the conversion of surface-bound BH3 to surface-bound BH2 and one H adatom on Ru(0001) with acac preadsorbed at an areal density of 2.5 nm⁻² (1.59 nm² cell, acac: acetylacetonate) was studied in rev-vdW-DF2 (remark: this method missed its lab check on clean surfaces' barriers; any barrier to entering the layer is left out; the top lies below the separated reactants or products), where its energy of the transition state relative to the gas-phase reactant equals -2.62 eV.

Within optB88-vdW//rev-vdW-DF2, the reaction Rh(acac)(cod)* → Rh(cyclo[CH2CH2CHCHCH2CHCHCH])(acac)* + H* on Rh(111) precovered with 10.2 Si per nm² (1.57 nm² cell, acac: acetylacetonate, cod: 1,5-cyclooctadiene) (remark: the same calculation in rev-vdW-DF2 missed its lab check on clean surfaces' barriers; the barrier may be far too high, as the path may not begin at the reactant's lowest pose; the surface itself rearranges; only an estimate, as no saddle converged) is found to have an energy of the transition state relative to the gas-phase reactant of -2.44 eV.

HCl* dissociation into Cl* and H* on O-covered Mo(110) (10.7 O atoms nm⁻²) (surface cell area 1.12 nm²) was studied in RPBE//rev-vdW-DF2 (remark: the layer has a lower arrangement that the search missed; any barrier to entering the layer is left out; the saddle is mainly another motion than the bond's breaking), where its energy of the transition state relative to the gas-phase reactant equals 0.37 eV.

the reaction Ir(EtCp)(cod)* → Ir(cyclo[C(CHCH3)CHCHCHCH])(cod)* + H* on Ir(111) precovered with 1.2 (EtCp) per nm² (1.61 nm² cell, cod: 1,5-cyclooctadiene) was studied in r2SCAN+rVV10//rev-vdW-DF2 (remark: the same calculation in rev-vdW-DF2 missed its lab check on clean surfaces' barriers; the barrier may be too high, as the path starts above the reactants' lowest state; any barrier to entering the layer is left out), where its energy of the transition state relative to the gas-phase reactant equals -0.78 eV.

AlClI2* dissociation to AlI2* + Cl* on the RhAl(110) surface exposing both Al and Rh was studied in optB88-vdW//rev-vdW-DF2 (remark: the same calculation in rev-vdW-DF2 missed its lab check; the saddle has no imaginary mode on a rigid slab), where its energy of the transition state relative to the gas-phase reactant equals -2.39 eV.

Within RPBE//rev-vdW-DF2, H atom transfer from adsorbed C2H4 to the Al-terminated Al3Ti(110) surface, leaving CH2CH* is found to have an energy of the transition state relative to the gas-phase reactant of 1.01 eV.

Within RPBE//rev-vdW-DF2, the reaction Al(acac)I2* → AlI2* + acac* on Al-terminated θ-CuAl2(001) (acac: acetylacetonate) (remark: DFT didn't follow the whole path) is found to have an energy of the transition state relative to the gas-phase reactant of 0.58 eV.

Within optB88-vdW//rev-vdW-DF2, H atom transfer from adsorbed Si2H6 to the Si-terminated Mo3Si(110) surface, leaving SiH3SiH2* (remark: the same calculation in rev-vdW-DF2 missed its lab check; the barrier may be too low, as DFT didn't follow the whole path) is found to have an energy of the transition state relative to the gas-phase reactant of -1.25 eV.

the reaction Ni(iPr-amd)2* → Ni(CH3CH(CH2)NC(CH3)NCH(CH3)CH3)(iPr-amd)* + H* on Al/Ni-terminated NiAl(110) precovered with 2.4 CH3 per nm² (1.64 nm² cell, iPr-amd: N,N'-diisopropylacetamidinate) was studied in r2SCAN+rVV10//rev-vdW-DF2 (remark: the same calculation in rev-vdW-DF2 missed its lab check on clean surfaces' barriers; any barrier to entering the layer is left out), where its energy of the transition state relative to the gas-phase reactant equals -0.43 eV.

Within optB88-vdW//rev-vdW-DF2, Br atom transfer from adsorbed SiBrI3 to the Si-terminated (112) surface of tetragonal WSi2, leaving SiI3* (remark: the same calculation in rev-vdW-DF2 missed its lab check; the barrier may be far too high, as the path may not begin at the reactant's lowest pose; the saddle is mainly another motion than the bond's breaking; further bonds break past the saddle) is found to have an energy of the transition state relative to the gas-phase reactant of -1.33 eV.

AlH2I* dissociation to AlHI* + H* on the IrAl(110) surface exposing both Al and Ir was studied in optB88-vdW//rev-vdW-DF2 (remark: the same calculation in rev-vdW-DF2 missed its lab check), where its energy of the transition state relative to the gas-phase reactant equals -3.37 eV.

the reaction Ni(iPr-amd)2* → Ni(CH3CH(CH3)NC(CH2)NCH(CH3)CH3)(iPr-amd)* + H* on Ni/Si-terminated NiSi(111) precovered with 2.6 Si per nm² (1.54 nm² cell, iPr-amd: N,N'-diisopropylacetamidinate) was studied in optB88-vdW//rev-vdW-DF2 (remark: the same calculation in rev-vdW-DF2 missed its lab check on clean surfaces' barriers), where its energy of the transition state relative to the gas-phase reactant equals -1.12 eV.

CH2NH_ad → CH2N_ad + H_ad on TiSi2(021) (C49 phase, Si termination, axes b > c > a) was studied in r2SCAN+rVV10//rev-vdW-DF2 (remark: the same calculation in rev-vdW-DF2 missed its lab check), where its energy of the transition state relative to the gas-phase reactant equals -1.14 eV.

Within RPBE//rev-vdW-DF2, the dissociation of adsorbed SiH2Cl2 into adsorbed SiH2Cl and Cl on Co/Si-terminated CoSi(100) with 20.5 preadsorbed Co atoms per nm² (surface cell area 1.17 nm²) (remark: the saddle is mainly another motion than the bond's breaking; further bonds break past the saddle) is found to have an energy of the transition state relative to the gas-phase reactant of 0.37 eV.

CH2CNH* → CH2CN* + H* on Cu(111) was studied in RPBE//rev-vdW-DF2, where its energy of the transition state relative to the gas-phase reactant equals 0.76 eV.

Within RPBE//rev-vdW-DF2, I atom transfer from adsorbed SiI3CH2CHCH2 to the Si-terminated NiSi2(111) surface, leaving SiI2CH2CHCH2* is found to have an energy of the transition state relative to the gas-phase reactant of 0.83 eV.